First-principles data

O atom loss from gaseous Ge(O)H2 to form GeH2; PBE0-D3(BJ)//ωB97X-D3(BJ) (remark: not checked against measurements); BDE at 0 K: 4.44 eV
gas-phase dissociation Ir(CNMe) → Ir + CNMe, CNMe: methyl isocyanide; CCSD(T)//ωB97X-D3(BJ) (remark: not checked against measurements; some of this molecule's thresholds have a large triples correction); BDE at 0 K: 2.76 eV
F atom loss from gaseous C2F5I to form CF3CFI, parent molecule: pentafluoroiodoethane; ωB97M-V//ωB97X-D3(BJ) (remark: not checked against measurements); BDE at 0 K: 4.90 eV
the gas-phase dissociation HNEt2 → CH3CH2NHCH2CH2 + H, parent molecule: diethylamine; PBE0-D3(BJ)//ωB97X-D3(BJ) (remark: not checked against measurements); BDE at 0 K: 4.15 eV
H atom loss from gaseous GeH(SiH3) to form Ge(SiH3); r2SCAN-D4//ωB97X-D3(BJ) (remark: not checked against measurements); BDE at 0 K: 2.82 eV
I atom loss from gaseous FeI3 to form FeI2; r2SCAN-D4//ωB97X-D3(BJ) (remark: not checked against measurements); BDE at 0 K: 1.91 eV
F atom loss from gaseous SOF to form SO; CCSD(T)//ωB97X-D3(BJ) (remark: not checked against measurements); BDE at 0 K: 3.60 eV
H atom loss from gaseous TiHCl to form TiCl; B2GP-PLYP-D3(BJ)//ωB97X-D3(BJ) (remark: not checked against measurements); BDE at 0 K: 2.75 eV
gas-phase dissociation AlH2(nPr) → AlH2 + nPr; B2GP-PLYP-D3(BJ)//ωB97X-D3(BJ) (remark: not checked against measurements); BDE at 0 K: 3.21 eV
gas-phase dissociation GeCp(OH) → GeCp + OH; PBE0-D3(BJ)//ωB97X-D3(BJ) (remark: not checked against measurements); BDE at 0 K: 4.20 eV
the gas-phase dissociation MoF4(OH) → MoF3(OH) + F; CCSD(T)//ωB97X-D3(BJ) (remark: not checked against measurements; some of this molecule's thresholds have a large triples correction); BDE at 0 K: 4.34 eV
Cl atom loss from gaseous CoCl(CO)2 to form Co(CO)2; ωB97M-V//ωB97X-D3(BJ) (remark: not checked against measurements; the double hybrid and the other functionals disagree); BDE at 0 K: 3.96 eV
the gas-phase dissociation TiCl3(StBu) → TiCl3 + StBu; r2SCAN-D4//ωB97X-D3(BJ) (remark: not checked against measurements); BDE at 0 K: 2.98 eV
the gas-phase dissociation GeMe3(vinyl) → GeMe3 + C2H3; r2SCAN-D4//ωB97X-D3(BJ) (remark: not checked against measurements); BDE at 0 K: 3.50 eV
gas-phase dissociation BCl2(SMe) → BCl(SMe) + Cl; B2GP-PLYP-D3(BJ)//ωB97X-D3(BJ) (remark: not checked against measurements); BDE at 0 K: 4.99 eV
gas-phase dissociation Ta(NEtMe)2 → Ta(NEtMe) + NEtMe; B2GP-PLYP-D3(BJ)//ωB97X-D3(BJ) (remark: not checked against measurements; spin-contaminated); BDE at 0 K: 4.12 eV